Simulation summary

Compound & Symmetry & Case & Theory & Remark & ΔP$_{min}$, lowest principal value of the transition-state elastic dipole tensor less the orientational average of the ground-state one (P > 0 for expansion) [eV] & ΔP$_2$ (ΔP$_1$ ≤ ΔP$_2$ ≤ ΔP$_3$), principal values of the saddle-point elastic dipole minus the orientation-averaged ground-state dipole, positive = expansive [eV] & Highest principal value of the activation elastic dipole tensor (saddle point minus orientation-averaged ground state, positive for expansion) [eV] \\
\hline
wurtzite aluminum nitride & #186 & migration of the Ni interstitial, path: the lowest for long-range travel within one plane, charge +2 & PBEsol & the supercell may bias an open shell's anisotropy; not checked against measurements & 2.1 & 2.7 & 15.5 \\